First-principles data

Calculations on neutral interstitial Ti (Ti_{i}) in Ti2N (P-3m1) (27 atoms/cell) with HSE yield a density of states within about 0.4 eV of the Fermi level of 0.484 states/eV per atom.
Calculations on an Al atom occupying a Sb lattice site (AlSb) in Pd6Ge2Sb (P31m) (1 in every 6 substituted) with r²SCAN yield a density of states within about 0.4 eV of the Fermi level of 0.196 states/eV per atom.
With r2SCAN+rVV10, we obtain for the neutral Pd vacancy (VPd) in Mg3Y3RhPd2 (P31m) (27 atoms/cell) a density of states within about 0.4 eV of the Fermi level of 0.699 states/eV per atom.
With HSE, we obtain for a Pb atom occupying a Ti lattice site (PbTi) in TiAl3N4 (I4/mmm) (Pb doping level: 12.5%) (remark: doubtful: the cell isn't fully relaxed) a density of states within about 0.4 eV of the Fermi level of 0.204 states/eV per atom.
With r²SCAN, we obtain for a Zr atom occupying a Gd lattice site (ZrGd) in GdB4 (P4/mbm) (1 in every 8 substituted) a density of states within about 0.4 eV of the Fermi level of 0.125 states/eV per atom, a spin polarisation near the Fermi level of -14.34 %, a net spin moment of the cell of 48.86 μB and a largest spin moment on one atom of 7.002 μB.
With MS0, we obtain for Hf4SnC2As (P-6m2) (remark: doubtful: the average over energy may be far from the value at the Fermi level itself, and can even change the other way) a density of states within about 0.4 eV of the Fermi level of 0.317 states/eV per atom.
Calculations on a neutral B-on-As antisite in B3NPAs (Cm) (24-atom cell) with HISS yield a density of states within about 0.4 eV of the Fermi level of 0.069 states/eV per atom.
With HSE, we obtain for a neutral Y vacancy in LaYSeS (R3m) (28-atom cell) a density of states within about 0.4 eV of the Fermi level of 0.339 states/eV per atom.
Calculations on an As atom occupying a Ge lattice site (AsGe) in Fe4IrCoGe2 (P-4m2) (1 in every 8 substituted) with r²SCAN yield a density of states within about 0.4 eV of the Fermi level of 0.537 states/eV per atom, a spin polarisation near the Fermi level of -23.17 % and a largest spin moment on one atom of 2.960 μB.
Calculations on HfTiIr4Ga2 (Cmmm) with r²SCAN yield a density of states within about 0.4 eV of the Fermi level of 0.236 states/eV per atom, a shear modulus (Hill average) of 108.6 GPa, a Young's modulus (Hill average) of 283.8 GPa, an energy of mixing from TiIr2Ga and HfIr2Ga in the I4/mmm structure of 8.727 meV/atom, a Poisson's ratio (Hill average) of 0.306 and a longitudinal speed of sound in a polycrystal of 4.967 km/s.
With vdW-DF3-opt2, we obtain for Cd substituting for Cu in TiCoPtCu (Pmmm) (1 in 8) a density of states within about 0.4 eV of the Fermi level of 0.580 states/eV per atom.
Calculations on BaVO2H (Pmmm) with GGA-PBEsol yield a density of states within about 0.4 eV of the Fermi level of 0.440 states/eV per atom, a spin polarisation near the Fermi level of 50.12 % and a largest spin moment on one atom of 1.405 μB.
Calculations on HfTi3Ge2Si6 (C2) with N12 yield a density of states within about 0.4 eV of the Fermi level of 0.365 states/eV per atom.
Calculations on the neutral Cu vacancy (VCu) in TiRhCu2 (P4/mmm) (32 atoms/cell) with TASK yield a density of states within about 0.4 eV of the Fermi level of 0.800 states/eV per atom.
Calculations on a neutral Zr-on-Pd antisite (site 1 of 5) in ScZr3Pd12 (P4/mmm) (32-atom cell) with GGA-PBEsol yield a density of states within about 0.4 eV of the Fermi level of 0.325 states/eV per atom.
Calculations on Ag8Ga2Sb (C2/m) with HSE (remark: doubtful: the k-mesh, or the interpolation on it, may be too coarse) yield a density of states within about 0.4 eV of the Fermi level of 0.264 states/eV per atom.